First-principles data

Calculations on Sc3Tc (space group P63/mmc) with r²SCAN, from the optical spectrum yield an intraband plasma frequency of 3.19 eV.